Calculated properties

Sr2AlSbO5 (Pna21) by DFT-r2SCAN -> V/N 15.6 Å³/atom
LaBN2 (P-1) by DFT-HSE06 -> theoretical direct gap Eg^dir 3.43 eV